Crystal, Symmetry, Case, Method, Remark, Shortest H-O interatomic distance [Å], Separation of the hydrogen atom from the closest ideal H-neighboring oxygen lattice site [Å], Jump length λ of the hydrogen atom [Å]
RuO2, P42/mnm, "H migration by the interstitial mechanism, at the highest saddle for diffusion in three dimensions, H next to 1 O", r²SCAN, "run without spin, though r2SCAN would give the crystal moments", 1.00, 0.99, 2.43
tetragonal iridium dioxide (IrO2), "P42/mnm, tetragonal", "H diffusing interstitially, highest-lying saddle-point configuration for hydrogen migration in the [001] direction, 2-fold coordinated by oxygen", r²SCAN, -, 1.21, 1.44, 1.70